Crystal	Theory	Remark	Acceptor ionization energy (0/-) [eV]	E_CBM - E(0/-) [eV]	(0/-1) charge transition level relative to the vacuum level [eV]
interstitial S inside the layer in free-standing monolayer WS2 (2H) under 2% biaxial compression	r2SCAN+rVV10 with spin–orbit coupling	the same atoms are lower as another defect; such values missed their lab check	1.68	0.09	-3.98